We ran LDA on the (100) surface of SnGe3 (C2) (4.2 Å film, hydrogen-capped) and found that its calculated smallest valence-to-conduction band gap at the same k-point is 2.057 eV.